| formula | system | theory | remark | result |
|---|---|---|---|---|
| H-terminated Ge(100)-(2×1) (one H per dimer atom) | etch step (*Ge)2(*GeH)Ge• + PF5(g) → (*Ge)2(*GeH)GeF + PF4(g) (the dangling bond taking F from PF5), in-plane cell area of 1.28 nm² | r2SCAN+rVV10 | a state is metallic, and so sensitive to the k-mesh; other bonds change too | zero-point vibrational energy (ZPVE) correction to the barrier height from the adsorbed state -0.05 eV; ZPE correction to the transition-state energy relative to the separated reactants -0.08 eV |
| α-cristobalite SiO2(101) with 4.9 single silanols per nm² | reaction O-AlCl2* + H2 → O-AlHCl* + HCl (co-reactant's ligand exchange; following O-H* + AlCl3 → O-AlCl2* + HCl; the grafted Al is bonded to one O and one OH of the surface), 1.63 nm² cell | r2SCAN+rVV10 | - | ZPE contribution to E$_{a}$ (from the adsorbed state) 0.06 eV; zero-point energy correction to the transition-state energy relative to the separated reactants 0.12 eV; zero-point correction to the adsorption energy of the unreacted molecule 0.06 eV; ZPE correction to the reaction energy from separated reactants to separated products 0.07 eV |
| Si0.5Ge0.5(100)-(2×1), with one H on each dimer atom | etch step (*Ge)2(*GeH)SiH + HCl(g) → (*Ge)(*GeH)SiHCl + *GeH (HCl breaking the Si-Ge back bond), at the Si that starts bonded to H at 1.49, Ge at 2.38, Ge at 2.39 and Ge at 2.45 Å, whose 2.38 Å bond breaks, 1.22 nm² cell | r2SCAN+rVV10 | one random arrangement of the alloy | zero-point vibrational energy (ZPVE) correction to the barrier height from the adsorbed state -0.05 eV; ZPE correction to the transition-state energy relative to the separated reactants -0.02 eV; ΔZPE for reactant adsorption 0.03 eV; ZPE correction to the reaction energy (separated reactants → product) 0.05 eV |
| otherwise H-terminated Si(001)-(2×1) | reaction Ga(CH3)2* + H* → GaCH3* + CH4(g) (elimination from an adsorbed fragment; the group's CH3 leaves with the other site's H, and its Ga atom bonds to that site) at neighbouring atoms of two dimers in one row (Si-Ga(CH3)2 and Si-H), simulation cell of area 2.36 nm² | r2SCAN+rVV10 | - | ΔZPE‡ -0.04 eV; ΔZPE (reactants → separated products) 0.05 eV |
| hydroxylated m-ZrO$_{2}$(001) surface with 7.5 nm⁻² of bridging OH | reaction O-Ti(OiPr)3* + H2O → O-Ti(OH)(OiPr)2* + iPrOH (co-reactant's ligand exchange; following O-H* + Ti(OiPr)4 → O-Ti(OiPr)3* + iPrOH; the grafted Ti is bonded to two O and one OH of the surface), simulation cell of area 1.07 nm² | r2SCAN+rVV10 | - | ZPE contribution to E$_{a}$ (from the adsorbed state) 0.00 eV; zero-point energy correction to the transition-state energy relative to the separated reactants 0.11 eV; zero-point correction to the adsorption energy of the unreacted molecule 0.11 eV; ZPE correction to the reaction energy from separated reactants to separated products 0.11 eV |